Relaxed structures from a DFT study of anatase TiO2 with 1 Mg for Ti and 1 W for Ti in 16 formula units; lowest arrangement found, stress-free

They can include metastable forms, forms that only their symmetry keeps from distorting, and reference structures, such as a clean host or a free molecule. Many lattices were held, and may come from another functional. Learned potentials proposed many of the starting structures, and made any amorphous part.

A crystal, started in the anatase structure (MgTi14WO32), loosely relaxed in PBEsol with the lattice free:
{"group": "Pm", "cell": {"a": 7.592, "b": 7.554, "c": 9.562, "beta": 90.12}, "sites": [["Mg", "1a", 0.5053, 0, 0.9946], ["O", "1a", 0.0052, 0, 0.2191], ["O", "1a", 0.2436, 0, 0.0523], ["O", "1a", 0.2439, 0, 0.4554], ["O", "1a", 0.4975, 0, 0.7769], ["O", "1a", 0.4989, 0, 0.2237], ["O", "1a", 0.7495, 0, 0.4603], ["O", "1a", 0.7596, 0, 0.0521], ["O", "1a", 0.9938, 0, 0.7932], ["O", "1b", 0.0005, 0.5, 0.2076], ["O", "1b", 0.2448, 0.5, 0.4543], ["O", "1b", 0.249, 0.5, 0.043], ["O", "1b", 0.4966, 0.5, 0.7857], ["O", "1b", 0.4991, 0.5, 0.2082], ["O", "1b", 0.7488, 0.5, 0.4566], ["O", "1b", 0.7505, 0.5, 0.0427], ["O", "1b", 0.9959, 0.5, 0.7922], ["O", "2c", 0.0022, 0.2503, 0.9572], ["O", "2c", 0.2459, 0.252, 0.7067], ["O", "2c", 0.2499, 0.247, 0.2888], ["O", "2c", 0.496, 0.251, 0.5374], ["O", "2c", 0.4995, 0.2564, 0.952], ["O", "2c", 0.7479, 0.2523, 0.7066], ["O", "2c", 0.7502, 0.2498, 0.2922], ["O", "2c", 0.9969, 0.2502, 0.5426], ["Ti", "1a", 0.7631, 0, 0.2522], ["Ti", "1a", 0.9907, 0, 0.9965], ["Ti", "1b", 0.2547, 0.5, 0.2437], ["Ti", "1b", 0.5007, 0.5, 0.9931], ["Ti", "1b", 0.751, 0.5, 0.2493], ["Ti", "1b", 0.9974, 0.5, 0.0009], ["Ti", "2c", 0.2481, 0.2558, 0.5094], ["Ti", "2c", 0.4991, 0.2461, 0.7552], ["Ti", "2c", 0.7433, 0.2503, 0.5004], ["Ti", "2c", 0.993, 0.2516, 0.7484], ["W", "1a", 0.2617, 0, 0.2483]]}

A crystal, started in the anatase structure (MgTi14WO32), relaxed in PBEsol with the lattice free:
{"group": "Pmm2", "cell": {"a": 7.56, "b": 7.569, "c": 9.588}, "sites": [["Mg", "1c", 0.5, 0, 0.2524], ["O", "1a", 0, 0, 0.0442], ["O", "1a", 0, 0, 0.4652], ["O", "1b", 0, 0.5, 0.0448], ["O", "1b", 0, 0.5, 0.4559], ["O", "1c", 0.5, 0, 0.033], ["O", "1c", 0.5, 0, 0.473], ["O", "1d", 0.5, 0.5, 0.0432], ["O", "1d", 0.5, 0.5, 0.4542], ["O", "2e", 0.2436, 0, 0.2993], ["O", "2e", 0.2481, 0, 0.7135], ["O", "2f", 0.2476, 0.5, 0.7085], ["O", "2f", 0.2534, 0.5, 0.2915], ["O", "2g", 0, 0.2508, 0.7939], ["O", "2g", 0, 0.2518, 0.2087], ["O", "2h", 0.5, 0.2516, 0.7915], ["O", "2h", 0.5, 0.2606, 0.2039], ["O", "4i", 0.2491, 0.2524, 0.9578], ["O", "4i", 0.2496, 0.2513, 0.545], ["Ti", "1a", 0, 0, 0.2587], ["Ti", "1b", 0, 0.5, 0.2464], ["Ti", "2e", 0.2546, 0, 0.4951], ["Ti", "2f", 0.2446, 0.5, 0.5106], ["Ti", "2g", 0, 0.2468, 0.0022], ["Ti", "2h", 0.5, 0.24, 0.9931], ["Ti", "4i", 0.2477, 0.2451, 0.7504], ["W", "1d", 0.5, 0.5, 0.2476]]}

A crystal, started in the anatase structure (MgTi14WO32), relaxed in r2SCAN+rVV10 with the lattice free:
{"group": "Pmm2", "cell": {"a": 7.568, "b": 7.575, "c": 9.555}, "sites": [["Mg", "1c", 0.5, 0, 0.2522], ["O", "1a", 0, 0, 0.0434], ["O", "1a", 0, 0, 0.4649], ["O", "1b", 0, 0.5, 0.0442], ["O", "1b", 0, 0.5, 0.4565], ["O", "1c", 0.5, 0, 0.0336], ["O", "1c", 0.5, 0, 0.4723], ["O", "1d", 0.5, 0.5, 0.0431], ["O", "1d", 0.5, 0.5, 0.4547], ["O", "2e", 0.2442, 0, 0.2979], ["O", "2e", 0.2483, 0, 0.7138], ["O", "2f", 0.2479, 0.5, 0.7089], ["O", "2f", 0.2537, 0.5, 0.2909], ["O", "2g", 0, 0.2508, 0.7933], ["O", "2g", 0, 0.2519, 0.2093], ["O", "2h", 0.5, 0.2512, 0.7914], ["O", "2h", 0.5, 0.2605, 0.2055], ["O", "4i", 0.2493, 0.2522, 0.9586], ["O", "4i", 0.2497, 0.2513, 0.5443], ["Ti", "1a", 0, 0, 0.2585], ["Ti", "1b", 0, 0.5, 0.2464], ["Ti", "2e", 0.255, 0, 0.4942], ["Ti", "2f", 0.2447, 0.5, 0.5105], ["Ti", "2g", 0, 0.2468, 0.0021], ["Ti", "2h", 0.5, 0.2398, 0.994], ["Ti", "4i", 0.2478, 0.2449, 0.7504], ["W", "1d", 0.5, 0.5, 0.2477]]}

A crystal, started in the anatase structure (MgTi14WO32), relaxed in LDA with the lattice free:
{"group": "Pmm2", "cell": {"a": 7.505, "b": 7.51, "c": 9.496}, "sites": [["Mg", "1c", 0.5, 0, 0.2524], ["O", "1a", 0, 0, 0.0438], ["O", "1a", 0, 0, 0.4653], ["O", "1b", 0, 0.5, 0.0442], ["O", "1b", 0, 0.5, 0.4565], ["O", "1c", 0.5, 0, 0.033], ["O", "1c", 0.5, 0, 0.4727], ["O", "1d", 0.5, 0.5, 0.0428], ["O", "1d", 0.5, 0.5, 0.4553], ["O", "2e", 0.244, 0, 0.2982], ["O", "2e", 0.2481, 0, 0.7134], ["O", "2f", 0.2475, 0.5, 0.7093], ["O", "2f", 0.2529, 0.5, 0.2919], ["O", "2g", 0, 0.2506, 0.7935], ["O", "2g", 0, 0.2519, 0.2091], ["O", "2h", 0.5, 0.2515, 0.7909], ["O", "2h", 0.5, 0.2597, 0.2044], ["O", "4i", 0.2493, 0.2528, 0.9582], ["O", "4i", 0.2497, 0.2514, 0.5444], ["Ti", "1a", 0, 0, 0.258], ["Ti", "1b", 0, 0.5, 0.2468], ["Ti", "2e", 0.2544, 0, 0.495], ["Ti", "2f", 0.2446, 0.5, 0.5105], ["Ti", "2g", 0, 0.2472, 0.002], ["Ti", "2h", 0.5, 0.2402, 0.9933], ["Ti", "4i", 0.2479, 0.2453, 0.7504], ["W", "1d", 0.5, 0.5, 0.248]]}
